Relaxed structures from a DFT study of interstitial O near the interface of GeO2 on Ge(001)

They can include metastable forms and reference structures, such as a clean host or a free molecule. Learned potentials proposed many of the starting structures, and made any amorphous part.

A periodic cell (Ge124H6O64, charge -1, net moment 1 μB), relaxed in r2SCAN:
194
Lattice="11.3532 0 0 0 11.3532 0 0.4811 -0.3806 28.5721" pbc="T T T"
O 5.036 4.778 0.081
H 4.366 9.28 0.062
O 5.776 0.56 0.581
O 3.162 2.818 0.813
O 8.576 8.21 0.774
H 11.139 5.408 1.003
Ge 7.204 1.364 1.305
Ge 2.032 7.431 1.257
Ge 9.762 9.454 1.301
Ge 1.977 1.639 1.451
Ge 4.29 4.016 1.5
Ge 10.18 4.34 1.526
Ge 3.864 9.156 1.485
Ge 7.452 7.103 1.667
Ge 0.206 8.393 2.642
Ge 8.618 11.191 2.625
Ge 2.969 5.639 2.72
Ge 3.078 11.174 2.7
Ge 0.191 2.745 2.756
Ge 5.921 2.787 2.83
Ge 5.746 8.367 2.852
Ge 8.753 5.59 3.022
Ge 10.077 1.253 4.085
Ge 1.534 9.876 4.141
Ge 4.496 1.257 4.16
Ge 1.595 4.196 4.162
Ge 7.202 9.875 4.157
Ge 7.267 4.166 4.316
Ge 4.41 6.911 4.269
Ge 10.231 7.048 4.254
Ge 3.04 2.733 5.533
Ge 8.7 8.482 5.548
Ge 8.726 2.692 5.592
Ge 0.267 5.597 5.634
Ge 2.982 8.43 5.576
Ge 0.135 11.262 5.585
Ge 5.88 11.277 5.65
Ge 5.83 5.555 5.708
Ge 1.589 1.336 6.976
Ge 10.191 4.138 6.956
Ge 7.298 7.049 6.987
Ge 4.424 9.847 7.003
Ge 10.083 9.859 7.043
Ge 7.293 1.332 7.07
Ge 4.411 4.111 7.069
Ge 1.629 7.009 7.076
Ge 8.815 5.635 8.281
Ge 3.021 -0.058 8.403
Ge 0.197 2.737 8.441
Ge 0.185 8.442 8.441
Ge 5.862 8.447 8.423
Ge 8.695 -0.078 8.491
Ge 5.88 2.764 8.482
Ge 3.024 5.564 8.49
Ge 7.435 4.258 9.679
Ge 1.613 9.868 9.836
Ge 4.409 1.347 9.879
Ge 10.118 1.344 9.906
Ge 1.576 4.144 9.911
Ge 4.442 7.04 9.854
Ge 10.108 7.016 9.85
Ge 7.247 9.862 9.895
Ge 6.139 5.768 11.045
Ge 8.685 2.841 11.242
Ge 5.783 -0.088 11.298
Ge 11.533 -0.133 11.276
Ge 2.915 2.648 11.341
Ge 11.497 5.586 11.284
Ge 3.031 8.47 11.272
Ge 8.702 8.45 11.287
O 5.556 4.317 11.885
Ge 7.167 1.454 12.595
Ge 1.592 7.026 12.639
Ge 10.101 4.178 12.747
Ge 7.294 7.061 12.731
Ge 10.132 9.831 12.694
Ge 1.568 1.203 12.755
Ge 4.388 9.86 12.79
Ge 4.225 3.884 12.984
Ge 8.622 0.006 13.869
Ge 11.563 2.699 14.094
Ge 2.961 5.646 14.115
Ge 11.575 8.387 14.134
Ge 8.662 5.61 14.159
Ge 5.795 8.398 14.157
Ge 2.992 -0.12 14.319
Ge 5.805 2.596 14.318
Ge 7.334 9.886 15.318
Ge 10.059 1.258 15.378
Ge 1.631 4.127 15.506
Ge 7.237 4.168 15.578
Ge 4.292 7.036 15.642
Ge 10.17 6.957 15.576
Ge 1.547 9.764 15.744
Ge 4.505 1.172 15.812
Ge 9.175 8.951 16.576
Ge 10.889 10.778 16.736
Ge 8.945 2.898 16.781
Ge 11.354 5.264 16.908
Ge 5.637 5.46 16.916
Ge 3.328 3.036 16.957
Ge 6.065 11.059 16.987
Ge 2.948 8.401 17.296
O 10.102 4.093 17.351
O 4.48 4.264 17.565
H 6.925 0.558 17.916
O 6.369 6.43 18.228
O 8.389 8.835 18.185
O 8.45 2.149 18.322
H 0.59 5.625 18.253
O 10.806 0.181 18.361
O 2.472 2.516 18.426
Ge 4.704 9.68 18.431
O 2.09 7.429 18.596
O 10.668 7.507 19.338
O 3.944 11.063 19.258
O 6.737 3.884 19.578
Ge 9.187 8.411 19.676
O 5.465 8.708 19.719
O 1.101 9.746 19.699
Ge 8.245 2.996 19.823
Ge 6.354 7.206 19.797
Ge 0.95 8.007 19.804
Ge 11.07 10.803 19.914
Ge 2.604 2.971 20.102
O 9.634 3.979 20.184
O 3.853 4.165 20.336
O 7.962 7.477 20.477
O 9.707 9.861 20.521
O 1.138 3.782 20.559
Ge 5.518 4.387 20.75
Ge 3.962 0.212 20.916
O 11.489 0.743 20.974
O 5.676 6.109 20.999
O 2.866 1.552 21.083
O 8.042 1.874 21.148
O 5.597 0.666 21.34
Ge 10.94 3.89 21.338
O 1.232 7.581 21.477
O 3.48 10.216 21.903
Ge 6.581 1.877 22.113
O 10.839 5.437 22.095
O 5.895 3.489 22.205
O 10.654 2.741 22.615
O 5.68 8.409 22.585
Ge 11.214 1.091 22.664
Ge 0.408 6.727 22.778
O 10.03 -0.02 23.243
Ge 4.405 9.482 23.183
O 3.396 2.82 23.606
O 10.442 7.569 23.617
O 1.27 0.964 23.692
O 6.996 1.487 23.744
O 7.701 6.417 23.694
Ge 6.108 7.163 23.77
O 4.668 6.122 23.939
O 1.698 6.225 23.852
H 3.926 3.516 24.013
O 3.21 8.6 24.101
O 5.005 10.812 24.15
Ge 3.175 6.906 24.532
Ge 2.091 2.222 24.593
Ge 9.233 6.722 24.6
O 7.907 10.32 24.621
Ge 6.548 0.07 24.654
Ge 9.501 -0.298 24.895
O 0.979 3.536 24.862
O 10.028 5.231 25.066
O 6.015 8.211 25.185
O 10.469 9.769 25.54
H 9.468 0.953 25.746
O 2.794 1.518 26.028
Ge 11.214 4.292 25.956
O 8.729 7.617 26.03
O 6.407 0.663 26.292
O 3.077 6.644 26.255
Ge 7.087 8.001 26.538
O 1.687 10.198 26.45
O 10.358 2.983 26.761
O 0.466 7.712 26.82
Ge 11.527 9.426 26.86
Ge 2.646 0.145 27.084
O 0.818 5.089 27.188
O 6.384 6.602 27.299
Ge 1.719 6.603 27.403
O 4.187 10.75 27.446
O 6.919 9.456 27.492
O 8.146 4.378 27.631
Ge 5.925 10.924 27.561
Ge 9.354 3.22 28.198
Ge 6.958 5.399 28.446
O 10.817 9.883 28.395
O 1.777 0.636 28.516
O 8.569 1.659 28.489

A periodic cell (Ge124H6O64, charge -2), relaxed in r2SCAN:
194
Lattice="11.3532 0 0 0 11.3532 0 0.4811 -0.3806 28.5721" pbc="T T T"
O 5.019 4.76 0.11
H 4.373 9.231 0.074
O 5.758 0.504 0.579
O 3.203 2.736 0.791
O 8.59 8.157 0.758
H 11.123 5.35 0.983
Ge 2.023 7.373 1.233
Ge 7.195 1.306 1.3
Ge 9.783 9.388 1.306
Ge 2.01 1.58 1.458
Ge 4.28 3.96 1.516
Ge 10.175 4.276 1.515
Ge 3.859 9.083 1.494
Ge 7.47 7.053 1.665
Ge 8.627 11.133 2.615
Ge 0.221 2.699 2.733
Ge 2.926 5.566 2.727
Ge 0.215 8.326 2.659
Ge 3.108 11.114 2.696
Ge 5.926 2.734 2.838
Ge 5.753 8.302 2.84
Ge 8.76 5.535 3.019
Ge 10.128 1.194 4.045
Ge 1.551 9.826 4.138
Ge 7.212 9.796 4.146
Ge 4.502 1.197 4.169
Ge 1.565 4.135 4.208
Ge 4.419 6.815 4.238
Ge 7.275 4.114 4.322
Ge 10.232 6.985 4.271
Ge 3.06 2.687 5.533
Ge 8.806 2.654 5.529
Ge 2.986 8.33 5.526
Ge 8.704 8.419 5.559
Ge 0.159 11.226 5.587
Ge 5.902 11.2 5.638
Ge 0.23 5.542 5.699
Ge 5.824 5.489 5.726
Ge 4.438 9.711 6.945
Ge 1.608 1.303 6.991
Ge 7.426 1.252 6.955
Ge 10.136 4.093 7.047
Ge 7.289 6.983 7.01
Ge 10.106 9.802 7.034
Ge 4.416 4.031 7.104
Ge 1.652 6.956 7.089
Ge 6.03 2.657 8.33
Ge 3.025 11.14 8.308
Ge 8.696 5.565 8.417
Ge 0.193 8.397 8.446
Ge 5.871 8.383 8.445
Ge 0.233 2.727 8.48
Ge 3.046 5.532 8.527
Ge 8.741 11.231 8.485
Ge 4.652 1.086 9.57
Ge 7.277 4.154 9.838
Ge 1.623 9.83 9.841
Ge 10.148 1.321 9.902
Ge 4.46 6.987 9.909
Ge 10.042 7.044 9.86
Ge 7.245 9.853 9.895
Ge 1.45 4.295 9.958
O 3.667 2.45 10.133
Ge 0.236 -0.106 11.283
Ge 5.811 -0.109 11.326
Ge 8.747 2.824 11.254
Ge 5.859 5.545 11.303
Ge 11.413 5.702 11.336
Ge 8.658 8.442 11.308
Ge 3.053 8.468 11.284
Ge 2.781 3.026 11.551
Ge 7.217 1.453 12.586
Ge 7.244 6.99 12.73
Ge 1.593 7.071 12.685
Ge 10.146 9.848 12.698
Ge 1.613 1.27 12.793
Ge 10.099 4.204 12.79
Ge 4.382 9.866 12.814
Ge 4.433 4.264 12.86
Ge 8.646 0.023 13.889
Ge 11.574 2.739 14.137
Ge 5.878 2.778 14.18
Ge 2.973 5.707 14.175
Ge 8.693 5.665 14.2
Ge 5.809 8.407 14.165
Ge 0.245 8.451 14.172
Ge 3.035 -0.051 14.333
Ge 7.345 9.905 15.318
Ge 10.054 1.306 15.402
Ge 1.645 4.173 15.548
Ge 7.264 4.24 15.604
Ge 10.191 7.02 15.617
Ge 4.557 1.337 15.715
Ge 4.294 7.114 15.681
Ge 1.562 9.86 15.766
Ge 9.188 9.016 16.606
Ge 8.945 2.943 16.809
Ge 10.895 10.849 16.775
Ge 6.065 -0.188 16.917
Ge 11.362 5.311 16.939
Ge 5.656 5.538 16.933
Ge 3.385 3.131 16.969
Ge 2.956 8.488 17.308
O 10.124 4.118 17.377
O 4.497 4.371 17.632
H 6.961 0.611 17.86
O 6.458 6.468 18.235
O 8.393 8.913 18.215
O 8.442 2.184 18.346
H 0.583 5.666 18.293
O 10.807 0.267 18.399
O 2.573 2.52 18.432
Ge 4.72 9.777 18.403
O 2.102 7.501 18.604
O 3.98 -0.212 19.272
O 10.674 7.579 19.34
O 6.705 3.9 19.591
Ge 9.195 8.478 19.697
O 5.501 8.782 19.67
O 1.109 9.816 19.7
Ge 8.218 3.022 19.848
Ge 6.377 7.274 19.784
Ge 0.957 8.076 19.805
Ge 11.077 10.867 19.938
Ge 2.614 2.999 20.103
O 9.603 4.009 20.204
O 3.823 4.224 20.397
O 1.106 3.773 20.485
O 7.97 7.545 20.502
O 9.723 9.918 20.554
Ge 5.502 4.447 20.759
Ge 3.959 0.252 20.938
O 11.499 0.794 21.009
O 5.673 6.173 20.973
O 2.862 1.592 21.106
O 8.02 1.918 21.19
Ge 10.939 3.915 21.319
O 5.582 0.715 21.394
O 1.226 7.662 21.482
O 3.472 10.239 21.9
O 10.856 5.487 22.02
Ge 6.555 1.942 22.153
O 5.892 3.565 22.223
O 10.681 2.795 22.63
O 5.672 8.444 22.575
Ge 11.231 1.139 22.698
Ge 0.409 6.758 22.753
Ge 4.385 9.495 23.185
O 10.04 0.037 23.277
O 3.426 2.839 23.643
O 7.696 6.43 23.636
O 10.439 7.572 23.61
O 1.3 0.987 23.702
Ge 6.103 7.172 23.732
O 6.934 1.55 23.792
O 1.708 6.207 23.784
O 4.668 6.122 23.878
H 3.948 3.543 24.048
O 3.203 8.588 24.095
O 4.973 10.822 24.163
Ge 3.172 6.881 24.498
Ge 2.115 2.236 24.622
Ge 9.22 6.704 24.564
O 7.876 10.357 24.566
Ge 6.512 0.096 24.661
Ge 9.462 -0.272 24.908
O 0.984 3.535 24.869
O 9.992 5.186 24.982
O 6.008 8.181 25.173
O 10.379 9.771 25.572
H 9.405 0.968 25.771
Ge 11.16 4.266 25.922
O 8.712 7.565 26.011
O 2.814 1.535 26.059
O 3.06 6.541 26.201
O 6.385 0.64 26.314
O 1.624 10.272 26.362
Ge 7.073 7.953 26.531
O 0.514 7.718 26.647
O 10.309 2.946 26.715
Ge 11.523 9.411 26.817
Ge 2.64 0.13 27.076
O 0.708 5.098 27.162
O 6.374 6.559 27.297
Ge 1.686 6.575 27.352
O 4.166 10.681 27.403
O 6.922 9.423 27.465
O 8.113 4.319 27.619
Ge 5.902 10.871 27.562
Ge 9.335 3.171 28.182
O 10.891 9.79 28.404
O 1.788 0.58 28.526
O 8.557 1.605 28.478
Ge 6.952 5.359 28.453

A periodic cell (Ge124H6O64, charge -2), relaxed in r2SCAN:
194
Lattice="11.3532 0 0 0 11.3532 0 0.4811 -0.3806 28.5721" pbc="T T T"
H 4.357 9.271 0.049
O 5.063 4.825 0.075
O 5.778 0.592 0.587
O 3.208 2.847 0.71
O 8.624 8.249 0.724
H 11.14 5.439 0.972
Ge 7.213 1.39 1.31
Ge 2.039 7.452 1.287
Ge 9.787 9.497 1.289
Ge 2.018 1.699 1.402
Ge 4.302 4.033 1.466
Ge 10.2 4.373 1.534
Ge 3.88 9.175 1.484
Ge 7.511 7.153 1.648
Ge 0.204 8.419 2.643
Ge 8.617 11.201 2.623
Ge 0.209 2.755 2.726
Ge 2.958 5.62 2.705
Ge 3.063 11.207 2.662
Ge 5.92 2.813 2.822
Ge 5.768 8.364 2.832
Ge 8.769 5.618 3.02
Ge 4.498 1.268 4.144
Ge 10.089 1.274 4.053
Ge 1.544 9.909 4.109
Ge 1.567 4.205 4.181
Ge 4.432 6.884 4.216
Ge 7.209 9.875 4.161
Ge 7.277 4.192 4.3
Ge 10.246 7.064 4.27
Ge 3.03 2.726 5.519
Ge 2.972 8.385 5.485
Ge 8.715 2.69 5.566
Ge 8.687 8.463 5.561
Ge 0.113 11.257 5.555
Ge 5.866 11.266 5.645
Ge 0.226 5.589 5.685
Ge 5.825 5.552 5.701
Ge 1.567 1.324 6.94
Ge 4.421 9.748 6.924
Ge 10.106 4.133 7.007
Ge 7.289 7.027 7.013
Ge 10.08 9.854 7.032
Ge 7.297 1.334 7.052
Ge 4.41 4.103 7.054
Ge 1.654 7.024 7.055
Ge 2.947 11.131 8.257
Ge 0.178 2.731 8.422
Ge 8.664 5.551 8.405
Ge 0.147 8.387 8.413
Ge 5.856 8.425 8.435
Ge 8.679 -0.094 8.473
Ge 5.821 2.695 8.463
Ge 3.034 5.57 8.466
Ge 4.347 1.14 9.672
Ge 10.088 6.969 9.84
Ge 1.57 9.815 9.81
Ge 10.123 1.316 9.876
Ge 1.572 4.17 9.857
Ge 7.241 4.171 9.857
Ge 4.471 6.997 9.886
Ge 7.251 9.86 9.908
Ge 2.816 2.424 11.024
Ge 8.698 2.784 11.246
Ge 3.026 8.447 11.245
Ge 5.745 -0.09 11.268
Ge 11.499 5.568 11.272
Ge 5.944 5.655 11.317
Ge 8.703 8.415 11.267
Ge 11.511 11.19 11.265
O 4.241 3.01 11.912
Ge 7.174 1.423 12.589
Ge 1.6 7.015 12.625
Ge 1.572 1.197 12.708
Ge 10.111 4.156 12.734
Ge 7.324 7.048 12.731
Ge 10.131 9.794 12.694
Ge 4.395 9.837 12.771
Ge 4.73 4.352 12.974
Ge 8.602 -0.045 13.873
Ge 11.56 2.664 14.061
Ge 2.967 5.616 14.086
Ge 0.261 8.385 14.144
Ge 5.789 8.356 14.137
Ge 8.705 5.607 14.155
Ge 2.991 -0.128 14.265
Ge 6.013 2.762 14.316
Ge 7.309 9.85 15.322
Ge 10.062 1.229 15.368
Ge 1.648 4.096 15.453
Ge 4.546 1.259 15.65
Ge 10.214 6.935 15.563
Ge 4.267 7.03 15.631
Ge 7.407 4.203 15.706
Ge 1.612 9.746 15.783
Ge 9.177 8.914 16.562
Ge 10.906 10.734 16.698
Ge 9.076 2.877 16.877
Ge 3.349 3.025 16.897
Ge 11.417 5.245 16.882
Ge 5.65 5.46 16.884
Ge 6.002 11.087 16.918
Ge 2.873 8.259 17.365
O 10.323 3.973 17.474
O 4.505 4.239 17.523
H 6.89 0.572 17.839
H 0.726 5.748 18.148
O 6.345 6.428 18.22
O 8.422 8.754 18.18
O 10.784 0.151 18.322
O 8.522 2.145 18.408
O 2.501 2.486 18.37
Ge 4.638 9.671 18.364
O 2.156 7.398 18.86
O 3.916 11.061 19.229
O 10.681 7.479 19.488
O 6.706 3.873 19.571
Ge 9.182 8.387 19.702
O 5.492 8.763 19.662
Ge 6.326 7.236 19.77
O 1.061 9.767 19.75
Ge 8.23 3.027 19.87
Ge 0.952 8.03 19.949
Ge 11.018 10.813 19.894
Ge 2.574 2.96 20.041
O 9.554 4.084 20.276
O 3.808 4.167 20.31
O 1.08 3.754 20.45
O 7.926 7.478 20.49
O 9.65 9.881 20.505
Ge 5.474 4.412 20.714
Ge 3.936 0.218 20.878
O 11.404 0.783 20.938
O 2.819 1.547 21.04
O 5.619 6.134 20.959
O 8.015 1.916 21.202
O 5.556 0.71 21.329
Ge 10.941 3.932 21.324
O 1.222 7.724 21.653
O 3.479 10.227 21.89
Ge 6.524 1.922 22.119
O 10.933 5.464 22.113
O 5.843 3.537 22.191
Ge 11.195 1.121 22.635
O 10.678 2.785 22.612
O 5.677 8.418 22.597
Ge 0.42 6.762 22.871
O 10.013 0.021 23.244
Ge 4.402 9.504 23.173
O 3.366 2.844 23.548
O 1.254 0.978 23.663
O 7.69 6.423 23.744
O 10.423 7.574 23.677
O 6.929 1.542 23.758
Ge 6.107 7.191 23.8
H 3.898 3.547 23.941
O 4.667 6.153 23.989
O 1.692 6.252 23.968
O 3.216 8.633 24.116
O 5 10.83 24.147
Ge 2.087 2.231 24.559
Ge 3.186 6.952 24.589
O 7.902 10.371 24.624
Ge 6.532 0.107 24.657
Ge 9.221 6.724 24.651
Ge 9.5 -0.257 24.899
O 0.988 3.543 24.88
O 10.031 5.238 25.107
O 6.029 8.258 25.202
O 10.465 9.807 25.546
H 9.473 0.992 25.754
O 2.835 1.515 25.966
Ge 11.242 4.314 25.982
O 8.734 7.645 26.067
O 6.396 0.691 26.299
O 3.113 6.737 26.32
O 1.694 10.228 26.427
Ge 7.09 8.035 26.561
O 10.398 3.006 26.797
O 0.472 7.751 26.851
Ge 11.535 9.467 26.86
Ge 2.66 0.173 27.058
O 0.867 5.128 27.188
O 6.393 6.627 27.304
Ge 1.736 6.655 27.44
O 4.189 10.767 27.449
O 6.93 9.492 27.511
O 8.168 4.401 27.627
Ge 5.926 10.953 27.572
Ge 9.368 3.244 28.218
O 10.846 9.947 28.394
O 1.788 0.695 28.475
O 8.576 1.682 28.488
Ge 6.993 5.434 28.452

A periodic cell (Ge124H6O64), relaxed in r2SCAN:
194
Lattice="11.3532 0 0 0 11.3532 0 0.4811 -0.3806 28.5721" pbc="T T T"
H 4.365 9.248 0.05
O 5.039 4.795 0.088
O 5.804 0.546 0.595
O 3.217 2.768 0.777
O 8.6 8.204 0.765
H 11.154 5.416 1.009
Ge 7.235 1.348 1.307
Ge 2.045 7.414 1.277
Ge 9.782 9.447 1.294
Ge 2.007 1.623 1.418
Ge 4.306 3.987 1.484
Ge 10.204 4.336 1.521
Ge 3.884 9.137 1.479
Ge 7.479 7.084 1.639
Ge 0.209 8.375 2.65
Ge 8.632 11.163 2.63
Ge 0.229 2.732 2.725
Ge 2.958 5.588 2.71
Ge 3.075 11.149 2.695
Ge 5.939 2.767 2.824
Ge 5.758 8.316 2.839
Ge 8.762 5.573 3.017
Ge 10.135 1.234 4.038
Ge 4.514 1.228 4.148
Ge 7.213 9.825 4.145
Ge 1.544 9.854 4.141
Ge 1.577 4.173 4.191
Ge 4.42 6.843 4.236
Ge 7.281 4.146 4.311
Ge 10.237 7.02 4.263
Ge 3.049 2.699 5.531
Ge 8.794 2.674 5.526
Ge 2.976 8.347 5.524
Ge 8.696 8.433 5.563
Ge 0.143 11.243 5.588
Ge 5.887 11.217 5.633
Ge 5.816 5.507 5.717
Ge 0.224 5.561 5.686
Ge 7.412 1.267 6.946
Ge 4.428 9.723 6.935
Ge 1.604 1.317 6.981
Ge 10.129 4.109 7.03
Ge 7.283 6.996 7.001
Ge 10.097 9.82 7.033
Ge 4.418 4.049 7.09
Ge 1.642 6.968 7.078
Ge 6.005 2.651 8.331
Ge 3.004 11.136 8.299
Ge 8.673 5.556 8.408
Ge 0.165 8.389 8.441
Ge 5.851 8.387 8.435
Ge 0.206 2.724 8.468
Ge 3.016 5.52 8.517
Ge 8.709 11.229 8.481
Ge 4.625 1.078 9.562
Ge 7.258 4.147 9.832
Ge 10.009 7.037 9.848
Ge 1.599 9.825 9.827
Ge 10.125 1.317 9.886
Ge 1.427 4.277 9.944
Ge 4.445 6.978 9.889
Ge 7.222 9.843 9.887
O 3.625 2.438 10.105
Ge 0.199 -0.124 11.273
Ge 5.778 -0.125 11.317
Ge 8.704 2.793 11.253
Ge 5.829 5.53 11.299
Ge 11.376 5.68 11.317
Ge 3.01 8.432 11.268
Ge 8.624 8.424 11.303
Ge 2.753 3.002 11.537
Ge 7.181 1.427 12.587
Ge 1.559 7.041 12.666
Ge 7.214 6.969 12.726
Ge 10.113 9.831 12.685
Ge 1.58 1.249 12.774
Ge 4.4 4.242 12.845
Ge 10.071 4.181 12.768
Ge 4.359 9.834 12.787
Ge 8.604 -0.012 13.893
Ge 11.528 2.7 14.125
Ge 5.83 2.747 14.176
Ge 8.652 5.621 14.187
Ge 2.933 5.678 14.165
Ge 5.766 8.371 14.162
Ge 11.561 8.419 14.151
Ge 2.983 -0.104 14.305
Ge 7.304 9.869 15.315
Ge 10.015 1.27 15.401
Ge 1.602 4.137 15.524
Ge 7.23 4.198 15.598
Ge 10.165 6.982 15.585
Ge 4.509 1.283 15.681
Ge 4.25 7.079 15.678
Ge 1.531 9.805 15.755
Ge 9.15 8.963 16.592
Ge 10.862 10.795 16.746
Ge 8.909 2.905 16.815
Ge 6.023 -0.217 16.909
Ge 3.317 3.055 16.945
Ge 11.328 5.28 16.924
Ge 5.61 5.49 16.916
O 10.073 4.108 17.349
Ge 2.931 8.455 17.324
O 4.466 4.279 17.555
H 6.922 0.627 17.809
O 6.373 6.452 18.21
O 8.387 8.848 18.203
H 0.559 5.649 18.267
O 10.778 0.188 18.369
O 8.44 2.168 18.363
O 2.51 2.482 18.416
Ge 4.698 9.756 18.417
O 2.082 7.463 18.605
O 3.975 -0.221 19.269
O 10.67 7.527 19.365
O 6.735 3.924 19.59
Ge 9.184 8.425 19.698
O 5.497 8.768 19.667
O 1.095 9.775 19.705
Ge 6.346 7.242 19.775
Ge 0.951 8.036 19.828
Ge 8.24 3.037 19.856
Ge 11.058 10.823 19.928
Ge 2.604 2.975 20.088
O 9.632 4.021 20.2
O 3.847 4.173 20.326
O 1.121 3.787 20.486
O 7.95 7.486 20.479
O 9.7 9.877 20.54
Ge 5.505 4.428 20.751
Ge 3.972 0.254 20.937
O 11.475 0.772 20.973
O 5.63 6.157 20.964
O 2.843 1.569 21.093
O 8.042 1.934 21.195
Ge 10.958 3.916 21.33
O 5.595 0.735 21.367
O 1.256 7.618 21.497
O 3.513 10.234 21.9
O 10.888 5.459 22.095
Ge 6.574 1.943 22.15
O 5.892 3.559 22.223
O 10.699 2.777 22.623
O 5.708 8.428 22.59
Ge 11.231 1.118 22.669
Ge 0.44 6.75 22.794
Ge 4.435 9.505 23.186
O 10.047 0.01 23.254
O 3.429 2.819 23.602
O 10.469 7.581 23.633
O 1.286 0.978 23.698
O 7.729 6.433 23.71
O 6.985 1.544 23.78
Ge 6.138 7.187 23.78
O 1.725 6.254 23.878
H 3.95 3.528 23.997
O 4.695 6.148 23.96
O 3.24 8.629 24.11
O 5.029 10.834 24.158
Ge 3.206 6.938 24.548
Ge 2.124 2.227 24.593
Ge 9.263 6.731 24.614
O 7.928 10.357 24.63
Ge 6.566 0.103 24.665
Ge 9.527 -0.275 24.906
O 1.035 3.556 24.889
O 10.07 5.248 25.094
O 6.049 8.239 25.192
O 10.486 9.782 25.551
H 9.506 0.971 25.765
O 2.835 1.503 26.017
Ge 11.261 4.308 25.973
O 8.76 7.625 26.047
O 6.426 0.669 26.316
O 3.106 6.696 26.279
O 1.718 10.177 26.448
Ge 7.115 8.005 26.544
O 10.409 2.994 26.776
O 0.472 7.719 26.878
Ge 11.545 9.437 26.869
Ge 2.676 0.131 27.068
O 0.87 5.101 27.213
O 6.411 6.59 27.281
Ge 1.75 6.625 27.417
O 6.935 9.444 27.521
O 4.21 10.739 27.47
O 8.151 4.338 27.628
Ge 5.949 10.917 27.57
Ge 9.381 3.207 28.197
Ge 6.978 5.386 28.425
O 10.839 9.9 28.407
O 1.793 0.622 28.495
O 8.62 1.636 28.502
